(1 1 0)-oriented GaIn2Te3 surface (I4/mmm), 12.1 Å film
functional: TM
remark: doubtful
electronic density of states near the Fermi level (within about 0.2 eV): 0.396 states/eV per atom

(1 0 0)-oriented FeGa2Ni5 surface (I4/mmm), 3.7 Å film
functional: r2SCAN
remark: doubtful
electronic density of states near the Fermi level (within about 0.2 eV): 0.638 states/eV per atom
spin polarization near EF: -21.31 %

Ir3Ni, slab model of the (100) surface, about 8 Å thick
functional: PBEsol
electronic density of states near the Fermi level (within about 0.2 eV): 1.601 states/eV per atom

(0 0 1)-oriented Cr2S4Zr surface (C2/m), 16.2 Å film
functional: r2SCAN
electronic density of states near the Fermi level (within about 0.2 eV): 0.455 states/eV per atom
spin polarization near EF: 47.04 %
maximum local spin moment: 3.179 μ_B